Computed values

With r2SCAN meta-GGA, we obtain for the intermetallic PdIn2(100) surface (space group I4/mcm) (9.8 Å thin film) an electronic DOS in a window of about ±0.2 eV centered on the Fermi energy of 0.367 states/eV per atom.
Calculations on Si_C (next to 5 Nb and 1 Ti) in TiNb2WC2 (titanium niobium tungsten carbide) (space group Pm) (site fraction 1/8) with HSE06 hybrid DFT (remark: doubtful: it includes the strain energy of another functional's geometry) yield a substitution energy of 3.62 eV.
With RS-DDH, we obtain for a neutral Cl interstitial in AlSCl (space group P21/m) (48-atom cell) (remark: doubtful) a theoretical largest energy gap near the Fermi level of 3.800 eV, a theoretical HOMO-LUMO gap of 0.389 eV, a net μ_spin per cell of 1 μB and a maximum site-projected spin moment of 0.220 μB.
Calculations on Pb substituting for Pt in TiWCoPt (space group Pmmm) (1 in 8) with GGA-PBEsol yield a substitution energy of 2.73 eV.